When WMgO₄ (I4₁/a) is calculated with DFT-LDA (remark: doubtful), the directional harmonic mean hole mass ⟨1/m_h*⟩⁻¹ is 1.720 mₑ.

We ran r2SCAN+D3(BJ)-ATM on GaAl3BAs5 (R3m) and found that its directional harmonic mean hole mass ⟨1/m_h*⟩⁻¹ is 0.188 mₑ.

When MgCaAsBr (P4/nmm) is calculated with GGA-PBEsol, the directional harmonic mean hole mass ⟨1/m_h*⟩⁻¹ is 0.920 mₑ, the G_H is 8.66 GPa, the aggregate Young's modulus Y (VRH) is 24.17 GPa, the elastic stiffness c11 is 69.60 GPa and the elastic stiffness c12 is 31.72 GPa.

We ran rVV10 on La₂MgSiO₆ (C2/m) (remark: doubtful) and found that its directional harmonic mean hole mass ⟨1/m_h*⟩⁻¹ is 1.720 mₑ.

We ran r2SCAN+D3(BJ) on RhMgCsCl₆ (P312) (remark: doubtful) and found that its directional harmonic mean hole mass ⟨1/m_h*⟩⁻¹ is 4.780 mₑ.

When InAlTe3 (P21/m) is calculated with SOGGA, the directional harmonic mean hole mass ⟨1/m_h*⟩⁻¹ is 0.465 mₑ, the G_H is 7.42 GPa, the aggregate Young's modulus Y (VRH) is 19.28 GPa, the Poisson's ratio ν_H in the Hill approximation is 0.299 and the aggregate compressional wave velocity V_P is 2.227 km/s.

When Rb6Au2IBr3 (C2) is calculated with HSE (remark: doubtful), the directional harmonic mean hole mass ⟨1/m_h*⟩⁻¹ is 2.046 mₑ.

When Na3In2GaO6 (C2/m) is calculated with r²SCAN (remark: doubtful), the directional harmonic mean hole mass ⟨1/m_h*⟩⁻¹ is 1.842 mₑ.

We ran HISS on ScCuTe₂ (I-42d) (remark: doubtful) and found that its directional harmonic mean hole mass ⟨1/m_h*⟩⁻¹ is 2.555 mₑ.

We ran SCAN+rVV10 on Li2GaBO4 (I-4) (remark: doubtful) and found that its directional harmonic mean hole mass ⟨1/m_h*⟩⁻¹ is 2.500 mₑ.

We ran mBEEF on AlIn₄AgTe₈ (P-42m) (remark: doubtful) and found that its directional harmonic mean hole mass ⟨1/m_h*⟩⁻¹ is 0.884 mₑ.

We ran r²SCAN on Sc₂Se₂Te (Immm) and found that its directional harmonic mean hole mass ⟨1/m_h*⟩⁻¹ is 0.256 mₑ, its G_H is 30.61 GPa, its aggregate Young's modulus Y (VRH) is 75.48 GPa, its Poisson's ratio ν_H in the Hill approximation is 0.233 and its aggregate compressional wave velocity V_P is 4.375 km/s.

We ran r2SCAN+D3(BJ)-ATM on NaAgGa2S2Te2 (C2) and found that its directional harmonic mean hole mass ⟨1/m_h*⟩⁻¹ is 0.381 mₑ.

We ran HISS+SOC on HgCdMg₂Se₄ (I-4) and found that its directional harmonic mean hole mass ⟨1/m_h*⟩⁻¹ is 0.381 mₑ, its G_H is 17.80 GPa, its aggregate Young's modulus Y (VRH) is 48.03 GPa, its highest Γ-point phonon frequency of the simulation cell is 293.6 cm^-1, its formation energy referenced to the I-42d phases of MgHgSe₂ and MgCdSe₂ is 0.310 meV/atom and its Poisson's ratio ν_H in the Hill approximation is 0.349.

We ran GGA-PBEsol on AgYOSe (R-3m) and found that its directional harmonic mean hole mass ⟨1/m_h*⟩⁻¹ is 0.914 mₑ, its G_H is 41.49 GPa, its aggregate Young's modulus Y (VRH) is 109.3 GPa, its elastic stiffness c11 is 142.1 GPa and its elastic stiffness c12 is 78.19 GPa.

We ran HISS on GaAlY₂O₆ (P2₁/c) and found that its directional harmonic mean hole mass ⟨1/m_h*⟩⁻¹ is 1.155 mₑ, its highest Γ-point phonon frequency of the simulation cell is 740.0 cm^-1 and its formation energy referenced to the Pnma phases of YGaO₃ and YAlO₃ is 3.635 meV/atom.